DFT results

When monoclinic Pb$_2$Se$_5$ (space group C2) (carriers: electrons, level: amset-hse06, length: 12, thickness: 3, oxide: 0.7, gates: 2, supply: 0.6, off: -8, permittivity: 27) is calculated with DFT-HSE06, the electron mobility along the channel is 151 cm² V⁻¹ s⁻¹ and the polar optical phonon scattering rate of channel electrons is 79.7 per ps.
When trigonal Ga$_2$AsTe (space group P$\bar{3}$m1) (carriers: electrons, level: amset-hse06, length: 16, thickness: 5, oxide: 1, gates: 2, supply: 0.7, off: -8, permittivity: 10.5) is calculated with DFT-HSE06, the electron mobility along the channel is 550 cm² V⁻¹ s⁻¹ and the polar optical phonon scattering rate of channel electrons is 12.6 per ps.